Calculated properties

formula; system; method; remark; energy of the transition state less that on the clean surface, both relative to the gas [eV]
(CH₃)₂NNH₂(a) → CH₃N(CH₂)NH₂(a) + H(a) on Ir(111) precovered with 1.9 hexafluoroacetylacetonato ligands/nm²; 1.61 nm² cell, hfac: hexafluoroacetylacetonate; RPBE//rev-vdW-DF2; the clean surface's cell may differ in width; 0.45
MoOCl₄* → MoCl₄* + O* on Mo(110) precovered with 5.3 CO/nm²; supercell area of 1.12 nm²; rev-vdW-DF2; "this method missed its lab check on clean surfaces' barriers; the saddle has no imaginary mode on a rigid slab; the layer rearranges into a higher form than its reference, and a lower one may exist; further bonds break past the saddle"; 0.82
reaction Ru(Me-amd)2(CO)2* + O* → Ru(Me-amd)(CO)2* + CH3NC(CH3)(O)NCH3* on Ru(10-15) precovered with 5.9 O per nm²; 1.69 nm² cell, Me-amd: N,N'-dimethylacetamidinate; rev-vdW-DF2; "this method missed its lab check on clean surfaces' barriers; the layer rearranges into a higher form than its reference, and a lower one may exist; the search may have missed a lower arrangement of the layer; the path's real top is probably higher; only an estimate, as no saddle converged; it binds differently on the clean surface; the clean surface's cell may differ in width; the clean surface's value is doubtful"; 1.25
reaction Rh(hfac)(CO)2* → Rh(CF3C(O)CC(CF3)O)(CO)2* + H* on Rh(211) precovered with 1.1 hfac per nm²; 1.78 nm² cell, hfac: hexafluoroacetylacetonate; optB88-vdW//rev-vdW-DF2; "the same calculation in rev-vdW-DF2 missed its lab check on clean surfaces' barriers; a lower path, on which other bonds change too, may exist; it binds differently on the clean surface"; 1.10